DFT results

| formula | symmetry | system | functional | result |
|---|---|---|---|---|
| BeZnS2 | I-42d | Cu substituting for Zn, 1 in 8 | MS-B86bl | largest spin moment on one atom 0.373 μB |
| Pt3SO3 | R-3c | - | r2SCAN | volume 14 Å³ per atom |